DFT results

zinc-blende SiC
functional: MS2
enthalpy of mixing ΔH_mix with respect to pure Fd-3m carbon and Fd-3m silicon: -232.9 meV atom⁻¹